Q: What does r²SCAN give for BiGaO3 (P4mm)?
A: The ordinary refractive index is 2.393 and the index of refraction for c-polarized light is 2.132.

Q: What does r2SCAN+U give for Ga2 Mo1 O6 V1 (C2/c, monoclinic)?
A: The Ga-projected mean phonon frequency is 255 cm^-1, the V-projected mean phonon frequency is 288 cm^-1, the Mo-projected mean phonon frequency is 221 cm^-1 and the O-projected mean phonon frequency is 467 cm^-1.

Q: What does r2SCAN+rVV10 give for Ag2 Al1 Sb1 Te4 (I-4, tetragonal)?
A: The ΔEf is -0.13 eV/atom.

Q: What does r2SCAN with spin–orbit coupling give for n-type carriers in Cu1 Hf1 S4 Y1 (Imma, orthorhombic) (remark: The undoped crystal's own electrons and holes change the coefficient by 10 μV/K or more up to 10¹⁹ per cm³ at 600 K and up to 10¹⁹ at 900 K, and the second set's often at heavier doping and lower temperature too. Those values hang on the gap, and on giving electrons and holes the same relaxation time. r2SCAN usually makes a gap too narrow. HSE06 gives these bands a gap of 0.99 eV)?
A: The maximum PF/τ at room temperature is 2.3 ×10¹⁰ W/(m K² s), the maximum PF/τ at 600 K is 9.4 ×10¹⁰ W/(m K² s) and the maximum PF/τ at 900 K is 21 ×10¹⁰ W/(m K² s).

Q: What does HSE06 with spin–orbit coupling give for electrons in CaBi2HfO6 (R3)?
A: The thermoelectric power (TEP) at 600 K with doping of 1e+18 per cubic centimetre is -655 uV/K, the thermoelectric power (TEP) at 600 K with doping of 1e+19 per cubic centimetre is -457 uV/K, the thermoelectric power (TEP) at 600 K with doping of 1e+20 per cubic centimetre is -262 uV/K and the thermoelectric power (TEP) at 600 K with doping of 1e+21 per cubic centimetre is -92 uV/K.

Q: What does r²SCAN give for NaLuP2S6 (P-1)?
A: The specific heat at constant volume at 298 K is 0.473 J/g·K.

Q: What does HSE06 with spin–orbit coupling give for half-Heusler LiMgAs?
A: The Seebeck coefficient at zero doping and T = 900 K is -461 uV/K.

Task: estimate the r2SCAN+U result for F6 Mg1 Mo1 (R-3, rhombohedral).
Answer: root-mean-square displacement of magnesium along the c axis at 298 K 0.097 Å, rms displacement of Mg perpendicular to c at 298 K 0.108 Å, root-mean-square displacement of molybdenum along the c axis at 298 K 0.087 Å, rms displacement of Mo perpendicular to c at 298 K 0.098 Å, root-mean-square displacement of fluorine along the c axis at 298 K 0.131 Å and rms displacement of F perpendicular to c at 298 K 0.131 Å